Calculations on AuAgS4 in P2/c (+1% biaxial strain in the (001) plane) with HSE yield a maximum first-shell bond length around sulfur of 2.038 Å and a strain along the (001) plane normal of -0.637 %. With GGA-PBEsol, we obtain for CoAgSn6 in R-3 an incompressibility of 66 GPa. Calculations on delta-NbNi3 (-3% strain along [100], no Poisson relaxation) with HSE yield a theoretical band gap Eg of 0.00 eV. With HSE, we obtain for FePdS2 in P-6m2 a transverse sound velocity vt of the polycrystalline aggregate of 2.384 km s⁻¹ and a Debye temperature from elastic constants of 308.8 K. With vdW-DF-C09, we obtain for Mg3Zn2Se2Te3 in Imm2 a cell volume per atom of 28.6 Å³ per atom. Calculations on Al4Ru2CoCu in Amm2 with r²SCAN yield a cell volume per atom of 12.8 Å³ per atom. Calculations on NiGaPb2O6 in R3 with CHGNet 0.3.0 (machine-learned potential) yield an incompressibility of 88 GPa. Calculations on PdV2AsTe in P2_1/m with SevenNet-0 (machine-learned potential) yield a cell volume per atom of 18.6 Å³ per atom. With r²SCAN, we obtain for CoPdSi4 in R-3m a DOS within ~0.2 eV of EF of 0.170 states/eV per atom. Calculations on HfMn3Mg8 in P3m1 with GGA-PBEsol yield a cell volume per atom of 19.9 Å³ per atom. Calculations on PtPd2Au in P4/mmm (+2% (001) biaxial strain) with GGA-PBEsol yield a DOS within ~0.2 eV of EF of 1.477 states/eV per atom, a Fermi-surface average of vF of 2.706 10⁵ m/s and an average in-plane stress (tensile positive) of 2.636 GPa. With LAK, we obtain for Pd8SeS in P-4 (+1.6% uniaxial deformation along [100]) a DOS within ~0.2 eV of EF of 0.483 states/eV per atom.